Computed values

Crystal; System; Functional; Remark; Result
gaseous ZnEt2(SMe2); name: (dimethyl sulfide)diethylzinc; G0W0@ωB97X-D3(BJ)//ωB97X-D3(BJ); not checked against measurements; "binding energy of occupied level 20, counted from the highest, with levels of like energy grouped 19.3 eV; binding energy of occupied level 21, counted from the highest, with levels of like energy grouped 19.4 eV; binding energy of occupied level 22, counted from the highest, with levels of like energy grouped 20.1 eV; binding energy of occupied level 23, counted from the highest, with levels of like energy grouped 23.3 eV; binding energy of occupied level 24, counted from the highest, with levels of like energy grouped 25.5 eV"
gaseous Sr(C5Me5)2; name: bis(pentamethylcyclopentadienyl)strontium; G0W0@ωB97X-D3(BJ)//ωB97X-D3(BJ); not checked against measurements; "binding energy of occupied level 20, counted from the highest, with levels of like energy grouped 23.7 eV; binding energy of occupied level 21, counted from the highest, with levels of like energy grouped 26.0 eV"
gaseous ZnCl2(py); name: dichloro(pyridine)zinc; G0W0@ωB97X-D3(BJ)//ωB97X-D3(BJ); not checked against measurements; "binding energy of occupied level 20, counted from the highest, with levels of like energy grouped 23.5 eV; binding energy of occupied level 21, counted from the highest, with levels of like energy grouped 23.7 eV; binding energy of occupied level 22, counted from the highest, with levels of like energy grouped 25.4 eV; binding energy of occupied level 23, counted from the highest, with levels of like energy grouped 26.4 eV; binding energy of occupied level 24, counted from the highest, with levels of like energy grouped 30.5 eV"
gaseous GaMe2(iPr-amd); name: (N,N'-diisopropylacetamidinato)dimethylgallium; G0W0@ωB97X-D3(BJ)//ωB97X-D3(BJ); not checked against measurements; "binding energy of occupied level 20, counted from the highest, with levels of like energy grouped 20.2 eV; binding energy of occupied level 21, counted from the highest, with levels of like energy grouped 21.2 eV; binding energy of occupied level 22, counted from the highest, with levels of like energy grouped 22.3 eV; binding energy of occupied level 23, counted from the highest, with levels of like energy grouped 23.5 eV; binding energy of occupied level 24, counted from the highest, with levels of like energy grouped 23.6 eV; binding energy of occupied level 25, counted from the highest, with levels of like energy grouped 24.3 eV"